| Compound | Symmetry | Functional | Lowest optical-branch frequency at the BZ center (negative for an imaginary mode) [cm-1] |
|---|---|---|---|
| FeCr3O6 | No. 146 | rigid-ion Morse (force field) | 229.1 |
| Ti4GaC2Bi | P-6m2 | PET-OMat-S (machine-learned potential) | 63.71 |
| K2HgSnI6 | P4/mmm | MACE-MPA-0 (machine-learned potential) | -39.45 |
| CoPtSi2 | No. 11 | SevenNet-l3i5 (machine-learned potential) | 73.52 |